Computed values

Calculations on C2N2Se3 (Pnma) with HSE06+D3(BJ) yield a calculated min. direct gap of 3.018 eV.